We ran r2SCAN+rVV10 on the reaction RuO4 → RuO3* + O* at a full inhibitor layer of acetic acid (bound by AcOH → C2H3O2* + ½ H2; 5.6 per nm²), less one molecule per cell, on TiN(100) (clean surface) (1.78 nm² cell) (remark: not checked against measurements; an unconfirmed saddle; its electronic state is in doubt) and found that its TS energy relative to separated reactants is -4.47 eV, its activation energy from the adsorbed state is 0.77 eV and its transition-state energy difference between the inhibited and uninhibited surfaces (inhibited − uninhibited, each at its best site) is 2.52 eV.
We ran r2SCAN+rVV10 on tetrakis(dimethylamido)hafnium adsorbed on a full inhibitor layer of tris(dimethylamino)(methyl)silane (bound by SiMe(NMe2)3 → SiC5H15N2* + C2H6N*; 1.3 per nm²) on clean W(110) (1.48 nm² cell) (remark: the inhibitors move aside, over an unknown barrier) and found that its minimum molecule–inhibitor H–H distance is 2.22 Å, its h(Hf) of the precursor above the uppermost heavy atom of the unperturbed layer is 3.5 Å and its Q_Bader(adsorbate) is 0.00 e.
We ran transition-state theory on HSE06-D3(BJ)//r2SCAN+rVV10 on Si2H6 adsorbed on amorphous HfO2 film surface with an areal OH density of 6.7/nm² (1.19 nm² cell, gas at 10 Pa) (remark: not checked against measurements; one patch of a glass that a learned potential made) and found that its base-10 logarithm of the equilibrium fractional coverage of the intact adsorbate at 250 °C, without reactions is -4.2.
We ran r2SCAN+rVV10 on the reaction O-[C3H9Si]* + Ni(dmap)2 → O-Ni(dmap)* + [C3H9Si]dmap (Ni(dmap)2 = bis(1-dimethylamino-2-propoxo)nickel) at a full inhibitor layer of (dimethylamino)trimethylsilane (bound by SiMe3(NMe2) + H* → SiC3H9* + C2H7N; 2.8 per nm²), less one molecule per cell, on amorphous SiO2 film surface with an areal OH density of 4.1/nm² (1.45 nm² cell) (remark: one patch of a glass that a learned potential made; the slab has a lower form) and found that its shorter of the two reacting Si-O distances at the TS is 1.76 Å, its max of the two reacting Si-O distances at the TS is 2.41 Å, its shorter of the two reacting Ni-O distances at the TS is 1.89 Å, its max of the two reacting Ni-O distances at the TS is 3.39 Å and its Ni–N distance of the forming or breaking bond in the activated complex is 1.93 Å.
We ran transition-state theory on rev-vdW-DF2//r2SCAN+rVV10 on the reaction Co(CO)3(NO) → Co(CO)3* + NO* at a full inhibitor layer of aniline (bound by aniline → C6H6N* + ½ H2; 5.4 per nm²) on clean Cu(111) (1.48 nm² cell, gas at 10 Pa) (remark: not checked against measurements; a structure isn't fully relaxed; a surface atom is drawn up, over an unknown barrier; from a constrained structure, not a true saddle; with estimated vibrations) and found that its log10 of the rate constant from the adsorbed state in s⁻¹ at 250 °C is -40.9.
We ran rev-vdW-DF2//r2SCAN+rVV10 on the reaction C8H18O3P* + H2O → OctPO3H2 + OH* at a full inhibitor layer of octylphosphonic acid (bound by OctPO3H2 → PC8H18O3* + ½ H2; 5.7 per nm²) on bare Ru(0001) (1.57 nm² cell) (remark: r2SCAN+rVV10 missed its lab check on layers' densities and losses; other bonds change too; the gaseous product is hardly bound there) and found that its energy of the adsorbed products relative to the separated reactants is 2.39 eV.